Calculated properties

| compound | space group | method | calculated largest spacing between adjacent energy levels near the Fermi level [eV] | calculated highest occupied to lowest unoccupied eigenvalue gap [eV] |
|---|---|---|---|---|
| Ba3CaTa2O9 | P-3m1, trigonal | r2SCAN meta-GGA | 3.857 | 3.857 |